Simulation summary

Calculations on WGa in Cmcm with mBEEF yield a density of states within about 0.2 eV of the Fermi energy of 0.649 states/eV per atom and a mean Fermi speed of 4.411 10⁵ m/s.
Calculations on CaPd3B in P4mm (+4.5% shear strain between [001] and [110]) with HSE12s yield a density of states within about 0.2 eV of the Fermi energy of 0.371 states/eV per atom, a strain energy of 0.718 meV per atom and a tangential stress of 0.415 GPa.